Computed values

Task: estimate the r2SCAN+rVV10 result for the band of the bend of OH bonded to Si (mixed with the Si-O stretch of OH bonded to Si; 2 modes per cell) at the reacting site before the step O-SiMe3* + MgCp2 → O-Mg(C5H5)* + Si(C5H5)Me3 (earlier: SiMe3(NMe2) binds at O-H and loses NMe2 as HNMe2) on α-cristobalite SiO<sub>2</sub>(101) surface with 4.9 single silanol groups per nm² (1.6 nm² cell).
Answer: relative contribution of the named vibration to the band 43 %